Calculated properties

TlAl7Cr7SnSb8O48 (C2) by r²SCAN+U (remark: the magnetic order is undecided) → total magnetic moment per atom 0.19 μB per atom
HfZrC (R3m, #160) by r2SCAN meta-GGA → total magnetic moment per atom 0.00 μB per atom
BaB₂O₄ (R-3, #148) by HSE06 hybrid DFT → theoretical band gap E_g 6.24 eV [experimental value: BaB2O4 (β, R3c): band gap 6.2 eV]
TaAg₃Po₄ (P-43m, #215) by r²SCAN+rVV10 → calculated density 8.29 g/cm^3, energy relative to competing phases 59 meV/atom, energy of cohesion 3.44 eV atom⁻¹
Y₂PdSe (Cmcm, #63) by r2SCAN meta-GGA → formation enthalpy -1.47 eV atom⁻¹
chalcopyrite AgInTe₂, (110) surface plane by r2SCAN meta-GGA → surface energy per unit area 0.28 J m⁻²
Mg₄Al₆O₁₃ (I-43m, #217) by HSE06 hybrid DFT → theoretical smallest direct gap 5.60 eV
GeMoO₄ (P2₁2₁2, #18), (101) surface plane by r²SCAN+U → surface energy per unit area 0.98 J m⁻²
PdTe4 (Pmna) by r²SCAN+rVV10 → calculated density 7.29 g/cm^3, energy relative to competing phases 69 meV/atom, energy of cohesion 3.03 eV atom⁻¹, N(E_F) 0.38 per eV per atom
NH₄InSeS (P2₁2₁2₁, #19) by r²SCAN+rVV10 → formation enthalpy -0.51 eV atom⁻¹
NiFeHf₃Mo₁₇S₃₉ (P1, #1) by r2SCAN meta-GGA → site magnetic moment (max.) 3.27 μB, saturation magnetisation μ_0M_s 0.00 T, abs((N_↑ − N_↓)/(N_↑ + N_↓)) at E_F 0.00 %, energy gain of the FM state over the most stable alternative spin configuration -5.7 meV per magnetic atom
RbKHg2F6 (Pmc21) by DD-r²SCANH with spin-orbit coupling → offset of the lowest direct gap above the band gap computed with DD-r²SCANH 0.00 eV
Ba2Sc4Os2SnGe (P4/nmm) by r2SCAN meta-GGA → bulk modulus B_0 57 GPa
PaV₂Si₂C (I4/mmm, #139) by r2SCAN meta-GGA → theoretical band gap E_g 0.00 eV
YbNi₂As₂ (P4/nmm, #129), (100) surface plane, spin-unpolarized by r2SCAN meta-GGA → work function 4.21 eV
chalcopyrite In₀.₅Ga₀.₅As by r²SCANh → formation enthalpy -0.44 eV atom⁻¹